Simulation summary

- Ag3Sb [Pm-3m]: r2SCAN meta-GGA total magnetic moment per atom 0.00 μ_B/atom
- Li2US3 [C2/m]: r2SCAN meta-GGA (remark: the magnetic order is undecided) total magnetic moment per atom 0.33 μ_B/atom
- Li5NiSb2 [Pmmn]: r2SCAN meta-GGA total magnetic moment per atom 0.00 μ_B/atom
- Au2CsK [Fm-3m]: r2SCAN meta-GGA total magnetic moment per atom 0.00 μ_B/atom
- NiRh [P-6m2]: r2SCAN meta-GGA total magnetic moment per atom 0.90 μ_B/atom
- NiPtTh2 [Amm2]: r2SCAN meta-GGA total magnetic moment per atom 0.00 μ_B/atom
- EuSnZn [Pnma]: r2SCAN meta-GGA total magnetic moment per atom 2.35 μ_B/atom
- ZrTi3Fe8 [P-4m2]: r2SCAN meta-GGA total magnetic moment per atom 1.14 μ_B/atom